Zr3Ni4Ge4 in Immm by AM05 => density of states within about 0.4 eV of the Fermi level 0.445 states/eV per atom
Fe3Co2 in P-3m1, (0001) plane strained biaxially by -4.5% by PET-OMat-S (machine-learned potential) => energy relative to the unstrained cell 46.69 meV/atom, mean in-plane stress, positive in tension -13.04 GPa
Nb5Mo4 in P-3m1 by TM => volume 17 Å³/atom
LaZn2GeC in Cmcm, (001) plane strained biaxially by +1.6% by WC => density of states within about 0.2 eV of the Fermi level 0.417 states/eV per atom
Ag5PO4Se in P4/nmm by DFT (r2SCAN) => volume 16 Å³/atom
Hf2GeSiO8 in P2/m by MACE-MPA-0 (machine-learned potential) (remark: without LO-TO splitting) => top optical phonon 827 cm-1
PbCa2CuSi2O8 in P-3m1, using the BaCa2CuSi2O8 cell parameters by BLYP (remark: doubtful: the run may have ended in a false, metastable or unconverged electronic or spin state) => net moment 0.0 μB/atom
InAl4N2P3 in R3m, (0001) plane strained biaxially by -1% by SevenNet-0+D3(BJ) (machine-learned potential) => energy relative to the unstrained cell 1.750 meV/atom, mean in-plane stress, positive in tension -1.659 GPa